Formula & Case & Functional & Remark & Result \\
\hline
bare Ag(111) substrate & ordered monolayer of the carboxylic acid C12H24O3 (R-COOH → RCOO* + ½ H2, R = 11-hydroxyundecyl) & r2SCAN+rVV10 on rev-vdW-DF2 geometries & this kind of calculation missed its lab check & most stable coverage by energy per molecule (among 3.97, 4.63 and 5.56) 5.56 molecules/nm² \\
pristine (010) surface of β-Ga$_2$O$_3$ & ordered monolayer of the phosphonic acid C8H19O3P (R-PO(OH)2 → RPO3H* + H*, R = octyl, H* on a surface anion) & rev-vdW-DF2 & this kind of calculation missed its lab check; at one density or more, protons moved, so the layer isn't quite the equation's product; at one density or more, includes a rearrangement of the surface & most stable coverage by energy per molecule (among 1.46, 2.91 and 4.37) 1.46 molecules/nm² \\
bare wurtzite ZnO(10-10) & ordered monolayer of the sulfonic acid C18H38O3S (R-SO3H → RSO3* + H*, R = octadecyl, H* on a surface anion) & optB88-vdW on rev-vdW-DF2 geometries & this kind of calculation missed its lab check & most stable coverage by energy per molecule (among 2.39, 2.98 and 3.98) 2.98 molecules/nm² \\
bare AlN(10-10) & ordered monolayer of the amine C12H27N (R-NH2 → RNH2*, R = dodecyl) & BEEF-vdW on rev-vdW-DF2 geometries & this kind of calculation missed its lab check; at one density or more, protons moved, so the layer isn't quite the equation's product & most stable coverage by energy per molecule (among 2.59, 3.24 and 4.32) 2.59 molecules/nm² \\
pristine m-HfO$_2$(001) & ordered monolayer of the phosphonic acid C11H23O3P (R-PO(OH)2 → RPO3H* + H*, R = undec-10-enyl, H* on a surface anion) & r2SCAN+rVV10 on rev-vdW-DF2 geometries & this kind of calculation missed its lab check; at one density or more, includes a rearrangement of the surface; at one density or more, protons moved, so the layer isn't quite the equation's product & coverage Γ with the lowest energy per adsorbed molecule (2.53 or 3.79) 2.53 molecules/nm² \\
bare Ru(0001) substrate & ordered monolayer of the amine C10H6F17N (R-NH2 → RNH2*, R = 1H,1H,2H,2H-perfluorodecyl) & BEEF-vdW on rev-vdW-DF2 geometries & this kind of calculation missed its lab check & most stable coverage by energy per molecule (among 2.27, 2.65 and 3.17) 2.65 molecules/nm² \\
α-Al$_2$O$_3$ (surface orientation (1$\bar{1}$02), no adsorbates) & ordered monolayer of the amine C6H7N (R-NH2 → RNH2*, R = phenyl) & rev-vdW-DF2 & this kind of calculation missed its lab check & coverage Γ with the lowest energy per adsorbed molecule (2.74 or 4.11) 2.74 molecules/nm² \\
bare Al(111) & ordered monolayer of the phosphonic acid C18H39O3P (R-PO(OH)2 → RPO3* + H2, R = octadecyl) & r2SCAN+rVV10 on rev-vdW-DF2 geometries & this kind of calculation missed its lab check; at one density or more, the molecules pull a cation off the surface, and may etch it & most stable coverage by energy per molecule (among 3.63, 4.15 and 4.84) 4.84 molecules/nm² \\
bare Ni(111) substrate & ordered monolayer of the carboxylic acid C9H18O2 (R-COOH → RCOO* + ½ H2, R = octyl) & r2SCAN+rVV10 on rev-vdW-DF2 geometries & this kind of calculation missed its lab check & most stable coverage by energy per molecule (among 3.85, 4.81 and 5.5) 3.85 molecules/nm² \\
bare Ir(111) substrate & ordered monolayer of the amine C18H39N (R-NH2 → RNH2*, R = octadecyl) & optB88-vdW on rev-vdW-DF2 geometries & this kind of calculation missed its lab check & most stable coverage by energy per molecule (among 3.93, 4.49 and 5.24) 3.93 molecules/nm² \\
bare monoclinic WO3(001) & ordered monolayer of the phosphonic acid C11H26NO3P (R-PO(OH)2 → RPO3H* + H*, R = 11-aminoundecyl, H* on a surface anion) & BEEF-vdW on rev-vdW-DF2 geometries & this kind of calculation missed its lab check; at one density or more, protons moved, so the layer isn't quite the equation's product & coverage Γ with the lowest energy per adsorbed molecule (1.84 or 3.69) 1.84 molecules/nm² \\
bare tetragonal SrTiO3(001), TiO2-ended & ordered monolayer of the alcohol C10H5F17O (R-OH → RO* + H*, R = 1H,1H,2H,2H-perfluorodecyl, H* on a surface anion) & optB88-vdW on rev-vdW-DF2 geometries & this kind of calculation missed its lab check & most stable coverage by energy per molecule (among 1.65, 2.2 and 3.3) 1.65 molecules/nm² \\
bare Rh(111) substrate & ordered monolayer of the phosphonic acid C2H7O3P (R-PO(OH)2 → RPO3H* + ½ H2, R = ethyl) & rev-vdW-DF2 & this kind of calculation missed its lab check & most stable coverage by energy per molecule (among 3.22, 4.02 and 4.6) 4.02 molecules/nm² \\
bare Co(0001) substrate & ordered monolayer of the sulfonic acid C10H5F17O3S (R-SO3H → RSO3* + ½ H2, R = 1H,1H,2H,2H-perfluorodecyl) & optB88-vdW on rev-vdW-DF2 geometries & this kind of calculation missed its lab check & most stable coverage by energy per molecule (among 2.72, 3.17 and 3.81) 3.81 molecules/nm² \\
pristine RuO$_2$(110) & ordered monolayer of the amine C4H11N (R-NH2 → RNH2*, R = butyl) & BEEF-vdW on rev-vdW-DF2 geometries & this kind of calculation missed its lab check; r2SCAN+rVV10's magnetism here may be an artefact; at one density or more, without spin, though the layer may be magnetic & most stable coverage by energy per molecule (among 2.55, 3.4 and 5.1) 2.55 molecules/nm² \\
bare Au(111) substrate & ordered monolayer of the alkyne C8H6 (R-C≡CH → RCC* + ½ H2, R = phenyl) & r2SCAN+rVV10 on rev-vdW-DF2 geometries & this kind of calculation missed its lab check; without the herringbone reconstruction & most stable coverage by energy per molecule (among 3.43, 3.92 and 4.58) 4.58 molecules/nm² \\